Li2CoCuO4 (I-4m2, No. 119) | PET-OMat-S (machine-learned potential) | volume 8.6 Å³/atom
ordered Hf0.25Zr0.75S2 (P-43m, No. 215) | DFT-PBEsol | lowest optical phonon at the zone centre (negative if imaginary) 23.41 cm⁻¹